| Compound | Functional | Remark | Ballistic conductance per area (across the (001) plane) [×10¹⁵ S/m²] | Ballistic conductance per area (across the (110) plane) [×10¹⁵ S/m²] | Ballistic conductance per area (across the (111) plane) [×10¹⁵ S/m²] | Ballistic conductance per area (mean over all planes) [×10¹⁵ S/m²] |
|---|---|---|---|---|---|---|
| Heusler Pd2HfAl | r²SCAN + SOC | not checked against measurements; the lattice has imaginary phonons at 295 K in one or more functionals | 0.571 | 0.648 | 0.696 | 0.647 |